EuAg4C4 in P4_2/n by PBE+U → net magnetic moment 0.8 μB/atom